First-principles data

chalcopyrite CdSiP2, +0.5% uniaxial strain along [100]; HSE06 (remark: without LO-TO splitting); highest Γ-point phonon frequency 489 1/cm
chalcostibite CuSbS2 (Pnma), +1% uniaxial strain along [001]; HSE06; calculated minimum vertical band gap 1.615 eV; vs observed: unstrained CuSbS2 (Pnma): smallest direct gap 1.6 eV (300 K, optical absorption)
Zn8SeTe7 (P-4m2); r2SCAN; lowest optical phonon frequency at Γ (imaginary shown as negative) 50.70 1/cm; average κ_L at 300 K 11.95 W/(m K); lattice thermal conductivity κ_⊥ (normal to c) at 300 K 11.91 W/(m K); c-axis lattice thermal conductivity at 300 K 12.03 W/(m K); average lattice thermal conductivity of the isotopically pure crystal at 300 K 12.32 W/(m K)
La2IrNi (R3m); r2SCAN+D3(BJ); lowest optical phonon frequency at Γ (imaginary shown as negative) 51.37 1/cm
Mn2CoZn (P4mm), +1.5% biaxial strain in the (100) plane; HSE06; lowest optical phonon frequency at Γ (imaginary shown as negative) 137.7 1/cm
In2GaAsP2 (I-4m2); PET-MAD-S 1.6 (machine-learned potential) (remark: without LO-TO splitting); highest Γ-point phonon frequency 336 1/cm
Sr2Au3Ge (R-3m); r2SCAN; mean density of states in a window of roughly ±0.2 eV centred on E_F 0.378 states/eV per atom; polycrystalline shear modulus in the Voigt-Reuss-Hill approximation 24.40 GPa; Young's modulus (Voigt–Reuss–Hill average) 65.68 GPa; elastic stiffness constant C11 106.2 GPa; elastic stiffness constant C12 52.03 GPa; elastic stiffness constant C13 55.41 GPa
RhAl3S6 (R-3); r2SCAN+SOC; ΔH_f -1.03 eV atom⁻¹